DFT results

With rVV10, we obtain for triclinic C7H9NO2Se (space group P1) (-1.2% [001] uniaxial strain) an E_strain of 0.183 meV per atom and a uniaxial stress (tension positive) of -0.543 GPa.

With EAM (force field), we obtain for TiWCo9Cu (space group R3m) (+1.5% uniaxial strain along [1-100], other dimensions held) an E_strain of 1.645 meV per atom and a uniaxial stress (tension positive) of 2.920 GPa.